[PBEsol] CrWMn2Rh12 [I4/mmm]: ΔH_f = -0.17 eV atom⁻¹